Simulation summary

## graphite (C) [P63/mmc, hexagonal], substitutional silicon dopant (site 1 of 2), 1 out of 36
non-SCC DFTB+LJ (tight binding) results
computed ε(lowest unoccupied) − ε(highest occupied): 0.075 eV

## trigonal Y3Sc2AlN6 [P3m1, trigonal]
DFT (LDA) results
computed ε(lowest unoccupied) − ε(highest occupied): 0.059 eV

## trigonal ZrSn3Se8 [P-3m1, trigonal], iodine substituting for selenium (next to 3 Sn), 1 out of 24
PBE+D3(BJ) results
computed ε(lowest unoccupied) − ε(highest occupied): 0.000 eV

## Sn3Ge5 [P3m1], Tl substituting for Sn (site 1 of 3), 1 in 12
PBE+D3(BJ) results
computed ε(lowest unoccupied) − ε(highest occupied): 0.000 eV

## trigonal Te [P3121, trigonal], substitutional bromine dopant, 1 out of 27
PW91 results
computed ε(lowest unoccupied) − ε(highest occupied): 0.000 eV

## SiGe [P-6m2], Bi substituting for Ge, under +0.8% of biaxial strain in the (0001) plane, 1 in 18
DFT-PBEsol results
computed ε(lowest unoccupied) − ε(highest occupied): 0.000 eV

## trigonal Hf3SSe5 [P3m1, trigonal], arsenic substituting for selenium (site 4 of 5), x_As = 5%
DFT (LDA) results
computed ε(lowest unoccupied) − ε(highest occupied): 0.000 eV

## rutile TiO2 [P42/mnm, tetragonal], nitrogen substituting for oxygen, biaxial ε_∥ = -1.2% on (001), doping level 1/16
DFT-HSE06 results
computed ε(lowest unoccupied) − ε(highest occupied): 2.103 eV
M_tot per cell: 1 μ_B
largest single-site spin moment (m_max): 0.550 μ_B

## trigonal ordered Ge0.25Si0.75 [P3m1, trigonal], neutral silicon vacancy defect (site 7 of 9), 36-atom supercell
DFT-PBEsol results
computed ε(lowest unoccupied) − ε(highest occupied): 0.000 eV

## Mn4Al11 [P-1]
DFT-r2SCAN results
remark: doubtful: the moment doesn't fit the electron count, so bands are partly filled on this k-mesh
computed ε(lowest unoccupied) − ε(highest occupied): 0.000 eV

## BaNCSCl [P21/m], As substituting for C, 25% As
HSE06@PBE results
computed ε(lowest unoccupied) − ε(highest occupied): 1.690 eV
M_tot per cell: 1 μ_B
largest single-site spin moment (m_max): 0.196 μ_B

## B20 CoSi [P213, cubic], iron substituting for cobalt, x_Fe = 25%
DFT-r2SCAN results
computed ε(lowest unoccupied) − ε(highest occupied): 0.000 eV

## SnGe2Si5 [R3m], neutral Sn vacancy, 32-atom cell
DFT-HSE06 results
computed ε(lowest unoccupied) − ε(highest occupied): 0.000 eV

## Ga5AlN4P2 [Cm], C substituting for N (site 1 of 4), 8.33% C
WC results
computed ε(lowest unoccupied) − ε(highest occupied): 0.000 eV

## cubic MgO [Fm-3m, cubic], neutral magnesium vacancy defect, 32-atom supercell
PBE0 results
computed ε(lowest unoccupied) − ε(highest occupied): 0.000 eV
M_tot per cell: 1.997 μ_B
largest single-site spin moment (m_max): 0.202 μ_B

## tetragonal AlP [I-4m2, tetragonal], lead substituting for aluminum, 12.5% Pb doping, -0.8% biaxial strain in the (001) plane
DFT (LDA) results
computed ε(lowest unoccupied) − ε(highest occupied): 0.000 eV

## triclinic BiSbSeTe2 [P1, triclinic], neutral antisite tellurium on the bismuth sublattice (next to 1 Se and 5 Te), 30-atom supercell
PBE+D3(BJ) results
computed ε(lowest unoccupied) − ε(highest occupied): 0.000 eV

## trigonal Al4B2As3Sb3 [P3m1, trigonal], tellurium substituting for antimony (next to 4 Al), 1 out of 9
DFT-PBEsol results
computed ε(lowest unoccupied) − ε(highest occupied): 0.000 eV

## WMo3S5Se3 [Cm], Sb substituting for Mo (site 1 of 3), 1 in 6
DFT-PBE results
computed ε(lowest unoccupied) − ε(highest occupied): 0.000 eV

## trigonal In2Ga3AlAs6 [P3m1, trigonal], silicon substituting for gallium (site 3 of 3), x_Si = 11.1%
DFT-PBE results
computed ε(lowest unoccupied) − ε(highest occupied): 0.000 eV

## monoclinic ordered AlAs0.5Sb0.5 [Cm, monoclinic], germanium substituting for aluminum (site 5 of 6), x_Ge = 16.7%
PBEsol+D3(BJ) results
computed ε(lowest unoccupied) − ε(highest occupied): 0.000 eV

## monoclinic CdHg2Te3 [C2, monoclinic], chlorine substituting for tellurium (2-fold site), x_Cl = 16.7%
PBE+D3(BJ) results
computed ε(lowest unoccupied) − ε(highest occupied): 0.000 eV

## Al2Te3 [R3], neutral Te vacancy (site 3 of 4), 30-atom cell
rev-vdW-DF2 results
computed ε(lowest unoccupied) − ε(highest occupied): 0.000 eV

## SnGeSi2O8 [C2], Sb substituting for Ge, 1 in 4
PBE0 results
computed ε(lowest unoccupied) − ε(highest occupied): 2.709 eV
M_tot per cell: 1 μ_B
largest single-site spin moment (m_max): 0.207 μ_B

## TaNbP2 [Pc], neutral P vacancy (site 1 of 2), 32-atom cell
r2SCAN+D3(BJ)-ATM results
computed ε(lowest unoccupied) − ε(highest occupied): 0.000 eV

## SnSiGe2 [P3m1], In substituting for Si (site 3 of 3), 1 in 9
DFT-PBE results
computed ε(lowest unoccupied) − ε(highest occupied): 0.000 eV

## In2Ga2AsSb3 [P1], neutral Sb vacancy (site 3 of 3), 32-atom cell
RPBE results
computed ε(lowest unoccupied) − ε(highest occupied): 0.000 eV

## SiGe7 [P-43m], neutral H interstitial, 32-atom cell
DFT-PBE results
computed ε(lowest unoccupied) − ε(highest occupied): 0.000 eV

## trigonal ordered In0.5Ga0.5Se0.75Te0.25 [P3m1, trigonal], chlorine substituting for selenium (site 2 of 3), x_Cl = 16.7%
optB86b-vdW results
computed ε(lowest unoccupied) − ε(highest occupied): 0.000 eV

## WS2 [P63/mmc], As substituting for S, 25% As
DFT (LDA) results
computed ε(lowest unoccupied) − ε(highest occupied): 0.000 eV

## MoSeTe [P-6m2], Nb substituting for Mo (next to 3 Se and 3 Te), 8.33% Nb
rev-vdW-DF2 results
computed ε(lowest unoccupied) − ε(highest occupied): 0.000 eV

## Mg2Zn2SiGeS8 [C2/m], In substituting for Zn, 1 in 4
DFT-PBEsol results
computed ε(lowest unoccupied) − ε(highest occupied): 0.000 eV